Computed values

crystal; case; theory; remark; result
OH-terminated α-cristobalite SiO2(101) (4.9 single silanols/nm²); "etch step (*O)2SiF2 + H(g) → (*O)SiHF2 + *O• (H• breaking the Si-O back bond, from the Si side; once the site has reacted with 1 HF), 1.63 nm² slab cell"; transition-state theory on r²SCAN+rVV10; "this method missed its lab check on barriers; semilocal DFT tends to lower or remove radicals' barriers"; "base-10 logarithm of the forward rate per unoccupied site in s⁻¹, from the gas at 1 Torr, 25 °C -32.7; base-10 logarithm of the forward rate per unoccupied site in s⁻¹, from the gas at 1 Torr, 250 °C -16.4; base-10 logarithm of the forward rate per unoccupied site in s⁻¹, from the gas at 1 Torr, 600 °C -7.8"
adsorbate-free Si0.75Ge0.25(001)-(2×1) with its in-plane lattice constrained to that of Si (−1.0%); reaction SiH4(g) → SiH3* + H* (dissociative adsorption) at the two atoms of one dimer (bare Ge and bare Ge), in-plane supercell area 2.36 nm²; transition-state theory on rev-vdW-DF2//r²SCAN+rVV10; "r2SCAN+rVV10 missed its lab check on barriers; one random arrangement of the alloy"; "log10 of the rate in s⁻¹ per unoccupied site for gas-phase reactant at 1 Torr crossing the barrier at 400 °C 0.1; log10 of the rate in s⁻¹ per unoccupied site for gas-phase reactant at 1 Torr crossing the barrier at 600 °C 0.9; log10 of the rate in s⁻¹ per unoccupied site for gas-phase reactant at 1 Torr crossing the barrier at 800 °C 1.4; log10 of the rate in s⁻¹ per unoccupied site for gas-phase reactant at 1 Torr crossing the barrier at 1000 °C 1.8; log10 of the rate coefficient in s⁻¹ for crossing the barrier out of the adsorbed state at 400 °C 7.3; log10 of the rate coefficient in s⁻¹ for crossing the barrier out of the adsorbed state at 600 °C 8.4"